Simulation summary

Li4MnO4F (space group I-4, #82) by HSE06 → cell volume per atom 10.3 Å3/atom
Cu3BSe4 (space group I-42m) by HSEsol → theoretical bandgap energy 0.00 eV
NaOH·2H2O (space group Pmm2, #25) by r²SCAN → cell volume per atom 8.6 Å3/atom
SrLaCoO4 (space group P4/nmm) by r2SCAN+U → heat of formation -2.69 eV per atom
Cs2TiI6 (cesium titanium iodide) (space group Fm-3m, #225) by r2SCAN+rVV10 → theoretical density 4.78 g/cc, energy above the convex hull of competing phases -60 meV atom⁻¹, cohesive energy of the solid 3.00 eV per atom
Sr3Sc2O5I2 (space group I4/mmm, #139) by HSE06 → theoretical lowest direct bandgap 5.32 eV
Re3SiAs6 (space group R-3m, #166) by r2SCAN+rVV10 → heat of formation -0.18 eV per atom
Ta4AlC3 (space group P63/mmc, #194) by r2SCAN+rVV10 → heat of formation -0.68 eV per atom
Tl2MgBr4 (space group I4/mmm, #139) by DD-r2SCANH with spin-orbit coupling → E_g^dir − E_g (DD-r2SCANH) 0.33 eV
GdCuAl2 (space group R-3m, #166) by r²SCAN → cell volume per atom 18.1 Å3/atom
PdIrF8 (space group Imm2, #44) by PBE → heat of formation -1.32 eV per atom
RaBa3Ta2O9 (space group P321) by TASK → theoretical TASK lowest direct band gap minus fundamental band gap 0.02 eV
Rb2CuGaBr6 (space group Fm-3m, #225) by HSEsol → theoretical bandgap energy 0.31 eV
CuCoS4 (space group P21/c, #14) by PBE → cell volume per atom 15.0 Å3/atom
Rb2Be5F12 (space group C222, #21) by r2SCAN+rVV10 → magnetic moment 0.00 μB/atom
BaAg2 (space group P6/mmm, #191) by r²SCAN → theoretical density 6.55 g/cc, cohesive energy of the solid 2.88 eV per atom, electronic density of states at the Fermi level N(E_F) 0.35 per eV per atom
MoCrNi2P4 (space group P-6m2, #187) by r²SCAN → magnetic moment 0.00 μB/atom
Li3TaSe4 (space group I-42m) by HSEsol → theoretical lowest direct bandgap 3.36 eV, theoretical density 4.39 g/cc, energy above the convex hull of competing phases 69 meV atom⁻¹
CuAuSeS3 (space group P21/m, #11) by r2SCAN+rVV10 → magnetic moment 0.00 μB/atom
Ni6Be3Si2 (space group R-3m, #166) by r²SCAN → cell volume per atom 9.7 Å3/atom
BaSrF4 (space group Pmn21) by r²SCAN → theoretical density 5.10 g/cc, cohesive energy of the solid 5.40 eV per atom
Ho2NiAl3 (space group R-3m, #166), element: Ni by r2SCAN, harmonic → softest optical mode frequency at the Γ point (r2SCAN, negative for an unstable mode) 106 1/cm, highest optical phonon frequency at the Gamma point calculated with r2SCAN without LO/TO splitting 387 1/cm, minimum r2SCAN phonon frequency at cell-doubling zone-boundary points (negative if imaginary) 74 1/cm, softest unstable phonon frequency calculated with the r2SCAN functional (negative, or 0 if there is none) 0 1/cm, maximum phonon wavenumber at the r2SCAN level 388 1/cm, r2SCAN phonon frequency averaged over all modes 182 1/cm
KGeH3 (potassium germyl) (space group P21/m, #11) by r²SCAN → theoretical density 2.27 g/cc, energy above the convex hull of competing phases -29 meV atom⁻¹, cohesive energy of the solid 2.53 eV per atom
KAgO (space group I4/mmm, #139) by r²SCAN → theoretical density 4.11 g/cc, cohesive energy of the solid 3.07 eV per atom; vs expt.: KAgO (tetragonal, I-4): density 4.04 g/cm³ (X-ray density)
Rb2TeI4Cl2 (space group I4/mmm, #139) by r²SCAN → magnetic moment 0.00 μB/atom
W8Os2C7 (space group R-3m, #166) by r²SCAN → heat of formation -0.07 eV per atom
NiFeVO4 (space group Imma) by r2SCAN+U → heat of formation -1.89 eV per atom
PbLaO2Cl (space group Cmcm, #63) by DD-r2SCANH with spin-orbit coupling → theoretical bandgap energy 4.73 eV
Mn3Fe2F12 (space group P622) by r2SCAN+U → heat of formation -2.70 eV per atom
NaCo2O4 (space group Pmma, #51) by r2SCAN+U → theoretical density 4.54 g/cc, energy above the convex hull of competing phases 20 meV atom⁻¹
Rb2LiDyCl6 (space group I4/m, #87) by r2SCAN+rVV10 → cell volume per atom 26.8 Å3/atom
Ba2HfS4 (space group I4/mmm, #139) by r2SCAN+rVV10 → first-step mass loss due to S release 5.5 %